Simulation summary

According to DFT (r2SCAN), Al substituting for Mo at the (112)[1-10] symmetric tilt grain boundary in C11b MoSi2 (most stable site, one solute atom per 0.82 nm²) has a shortest Al-Si distance from the solute of 2.60 Å, a shortest Al-Mo distance from the solute of 3.41 Å and a Voronoi volume of the Al solute of 16.3 Å³.